Computed values

compound  case  theory  remark  calculated doping-induced change in the separation of the host-like conduction and valence band edges [eV]
Fd-3m diamond doped to a level of 1.4×10²¹/cm³ by replacing 0.781% of its C with Sb  regularly spaced neutral dopants, constrained to the pristine r2SCAN cell, no SO coupling  LAK on r2SCAN geometries  the same calculation in HSE06 missed its lab check  -0.201
I-doped ZnSe (F-43m, 6.9×10²⁰ cm⁻³, 3.12% of Se sites substituted)  regularly spaced neutral dopants, constrained to the pristine r2SCAN cell, no SO coupling  TASK on r2SCAN geometries  the same calculation in HSE06 missed its lab check  -0.012
3C-SiC (F-43m) with In on 3.7% of the C sites (1.8×10²¹ cm⁻³)  periodic array of neutral dopants, at the undoped r2SCAN lattice, no spin-orbit coupling  TASK on r2SCAN geometries  the same calculation in HSE06 missed its lab check  0.246
GaP (F-43m) with Sn on 6.25% of the Ga sites (1.5×10²¹ cm⁻³)  periodic array of neutral dopants, at the undoped r2SCAN lattice, no spin-orbit coupling  LAK on r2SCAN geometries  the same calculation in HSE06 missed its lab check  -0.063
cadmium-doped GaAlAs2 (P-4m2) containing 6.8×10²⁰ cm⁻³ of substitutional Cd_Ga (6.25% of that sublattice)  periodically doped ordered alloy, neutral impurities, r2SCAN cell parameters from before doping, excluding SOC  r²SCAN  the same calculation in HSE06 missed its lab check  -0.035
H-doped Zn2SnO4 (P4122) with 1.56% of the O sites substituted (7.7×10²⁰ cm⁻³)  neutral dopants in a periodic supercell, site with 3 Zn and 1 Sn neighbours, lattice fixed at the undoped host's r2SCAN values, site symmetry 1, without spin-orbit coupling  LAK on r2SCAN geometries  the same calculation in HSE06 missed its lab check  0.124
InN (P63mc) with Sn on 1.39% of the In sites (4.5×10²⁰ cm⁻³)  periodic array of neutral dopants, at the undoped r2SCAN lattice, no spin-orbit coupling  TASK on r2SCAN geometries  the same calculation in HSE06 missed its lab check  -0.033
Ge-substituted BP (F-43m, P-site dopant fraction 6.25%, dopant concentration 2.7×10²¹ cm⁻³)  regularly spaced neutral dopants, constrained to the pristine r2SCAN cell, no SO coupling  TASK on r2SCAN geometries  the same calculation in HSE06 missed its lab check  -0.167
anatase TiO2 (I41/amd) with Sn at 3.12% of the Ti positions and a dopant density of 9.1 × 10²⁰ /cm³  regularly spaced neutral dopants, constrained to the pristine r2SCAN cell, no SO coupling  r²SCAN  the same calculation in HSE06 missed its lab check  0.052
silicon-doped GaAlAs2 (P-4m2) containing 3.4×10²⁰ cm⁻³ of substitutional Si_As (1.56% of that sublattice)  periodically doped ordered alloy, neutral impurities, r2SCAN cell parameters from before doping, excluding SOC  TASK on r2SCAN geometries  the same calculation in HSE06 missed its lab check  -0.063
Cd-doped GaP (F-43m, 3.9×10²⁰ cm⁻³, 1.56% of Ga sites substituted)  regularly spaced neutral dopants, constrained to the pristine r2SCAN cell, no SO coupling  TASK on r2SCAN geometries  the same calculation in HSE06 missed its lab check  -0.066
GaAs (F-43m) with F on 3.12% of the As sites (6.9×10²⁰ cm⁻³)  periodic array of neutral dopants, at the undoped r2SCAN lattice, site symmetry mm2, no spin-orbit coupling  r²SCAN  not checked against measurements; other states lie between the host-like edges  0.213